Ruddlesden-Popper Sr2TiO4 in I4/mmm, +3% shear strain between [100] and [001] by DFT-PBEsol -> E_strain 2.646 meV/atom, shearing stress (τ) 2.112 GPa
zircon-type LuVO4, +1.2% uniaxial strain along [001] by r²SCAN+D3(BJ)-ATM+SOC -> E_strain 1.506 meV/atom, uniaxial stress (tension positive) 3.138 GPa